DFT results

compound, case, functional, remark, energy of the heaped or upright form less the flat-lying form [eV]
a 5-atom Sb cluster on bare TiN(100), unreacted with the surface, DFT (PBEsol), the same calculation in r2SCAN+rVV10 missed its lab check, 0.42
Pt_2/α-Al2O3(0001) (clean surface), unreacted on the surface, rev-vdW-DF2, the same calculation in r2SCAN+rVV10 missed its lab check; the flat form isn't level, 0.66
a 2-atom Rh cluster on α-cristobalite SiO2(101) with 4.9 Si-CH3 per nm², unreacted with the surface, DFT (PBEsol), the same calculation in r2SCAN+rVV10 missed its lab check; rests on an intact structure that is metastable against reacting with the surface, 1.03
"4-atom cobalt cluster on oxygen-covered Ru(0001) (1/4 monolayer, hcp hollows, 2×2)", unreacted on the surface, r2SCAN+rVV10, "this method missed its lab check; a larger cell may hold a lower, longer shape; rests on an intact structure that is metastable against reacting with the surface; the slab's magnetism may be an artefact", 0.66
Pt_4 cluster on monolayer MoS2, unreacted on the surface, rev-vdW-DF2, the same calculation in r2SCAN+rVV10 missed its lab check, -1.31
"a 3-atom Ag cluster on bare Si(100), with buckled dimers (p(2×2))", unreacted with the surface, rev-vdW-DF2, "the same calculation in r2SCAN+rVV10 missed its lab check; may include a change of the surface itself; the heaped form may be barely stable, or a saddle", 1.11
Ti cluster with 6 atoms on Cu(111), unreacted on the surface, r2SCAN+rVV10, "this method missed its lab check; a larger cell may hold a lower, longer shape; its magnetic state differs between methods", 0.13
Ir_3 cluster on monolayer WSe2, unreacted on the surface, r2SCAN+rVV10, this method missed its lab check; the flat form isn't level, -0.66
a 2-atom Pt cluster on monolayer h-BN, unreacted with the surface, HSE06+D3(BJ)//r2SCAN+rVV10, the same calculation in r2SCAN+rVV10 missed its lab check, -0.21